Computed values

At the r²SCAN level, Nb3Si2 in No. 127 (under 15 GPa pressure) (remark: doubtful: the average over energy may be far from the value at the Fermi level itself, and can even change the other way) shows a density of states within about 0.2 eV of the Fermi level of 0.625 states/eV per atom.